First-principles data

| formula | space group | system | method | energy liberated on incorporation of H2O [eV per molecule] | relative mass taken up as H2O in the first step [%] |
|---|---|---|---|---|---|
| Fe5Al4Si | P4/mmm | species: H2O | r²SCAN | 2.95 | 7.9 |